Computed values

| formula | symmetry | method | excess of the least direct gap over the band gap by DD-r2SCANH [eV] |
|---|---|---|---|
| rhombohedral LiKGeF₆ | R3 | DD-r²SCANH with spin-orbit coupling | 0.07 |